{"compound": "α-cristobalite SiO2(101) surface with 4.9 single silanol groups per nm²", "system": "O atom (in C7H11HfO2; bonded to C and Hf; accepting an H bond from O) of the adsorbed product of the step O-Hf(MeCp)2(OMe)* + H2O → O-Hf(MeCp)(OH)(OMe)* + MeCpH (earlier: Hf(MeCp)2Me(OMe) binds at O-H and loses Me as CH4), adsorbed at an areal density of 0.61/nm²", "method": "r2SCAN ΔSCF on r2SCAN+rVV10 geometries", "remark": "its lab check passed, but had no case like this; the product may have lower forms", "O 1s BE (vs. E_vac of the adsorbate-free surface, one-point calibration to experiment) [eV]": 537.28, "O 1s binding energy shift relative to the substrate peak [eV]": -0.69, "initial-state contribution to the substrate-referenced oxygen 1s binding-energy shift [eV]": -0.12, "O 1s final-state shift vs. the substrate line [eV]": -0.57}